First-principles data

AM05 run on CdSiPBi (I212121), +2.4% uniaxial strain along [010] finished: energy relative to the unstrained cell = 2.239 meV/atom, uniaxial stress, positive in tension = 1.169 GPa
GGA-PBEsol run on c-Hf3N4, -3% [110] uniaxial strain finished: energy relative to the unstrained cell = 12.33 meV/atom, uniaxial stress, positive in tension = -13.03 GPa
GGA-PBEsol run on Sn2Ge2S3Se (Cm), -1% biaxial strain in the (001) plane finished: energy relative to the unstrained cell = 1.185 meV/atom, mean in-plane stress, positive in tension = -0.868 GPa
r2SCAN-L run on ordered Ga0.25Al0.75N (P-43m, no. 215), -0.75% biaxial strain parallel to (111) finished: energy relative to the unstrained cell = 1.752 meV/atom, mean in-plane stress, positive in tension = -4.000 GPa